DFT results

1. tetragonal AlSnBi in I4mm, No. 107: r2SCAN+rVV10 formation energy 0.2 eV atom⁻¹
2. hexagonal Sc3AlN2 in P6_3/mmc, No. 194, element: Al: r2SCAN, harmonic r2SCAN rms vibrational amplitude of Al per Cartesian direction at 298 K 0.115 angstrom
3. rhombohedral Fe4CoAl2 in R-3m, No. 166: DFT (r2SCAN) bulk modulus K 156 GPa
4. (01-15)-oriented rhombohedral Li2Pr2Cu15 surface in R-3m, No. 166: DFT (r2SCAN) specific surface energy 1.4 J/m^2
5. InHf3N2 in P63/mmc, wavelength: 633, thickness: 10: r2SCAN, from the optical spectrum plasma frequency of the Drude term 3.04 eV
6. eta carbide (Fe2C): r2SCAN+DMFT at 600 K with a fixed double counting resistivity change with the assumed scattering rate scaled by 0.1 13 %, κel (DMFT, PM phase, T = 600 K) 14.1 W/(m·K)
7. MgMnO3 in R-3: DFT (r2SCAN) thermal-conductivity-weighted median phonon mean free path at 300 K from r2SCAN BTE calculations 56.1 nm, four-phonon scattering rate of heat-carrying phonons normalized to their total rate at 300 K (Boltzmann equation, r2SCAN functional) 4.2 %
8. rhombohedral LaCeN2 in R-3m, No. 166: DFT (r2SCAN) (remark: the magnetic order is undecided) magnetic moment per atom 0.0 μB/atom
9. rhombohedral GeSe in R3m, No. 160: r2SCAN+D4 magnetic moment per atom 0.0 μB/atom
10. cubic Ca3Rh4Ge4 in I-43m, No. 217: r2SCAN, intrinsic part, bands filled at 300 K r²SCAN intrinsic SHC for a spin current polarized along its flow direction 0 ħ/e S/cm, intrinsic spin Hall conductivity calculated with r²SCAN 310 ħ/e S/cm
11. cubic Ni3Ga7 in Im-3m, No. 229: DFT (r2SCAN) magnetic moment per atom 0.0 μB/atom
12. Li2Cr3SbO8 in P63mc: r2SCAN+U ρ_calc 4.93 g/cm^3, decomposition energy (negative if stable) -22 meV per atom